## Mg4VO5 (I4/m)
r2SCAN+U results
volume: 9.5 Å³ per atom

## ThMn₂AlGe (#107)
DFT (r2SCAN) results
volume: 19.3 Å³ per atom

## Cu₃GeO₅ (#51)
DFT (r2SCAN) results
volume: 12.5 Å³ per atom

## CdOI₂ (#160)
r2SCAN+rVV10 results
volume: 26.6 Å³ per atom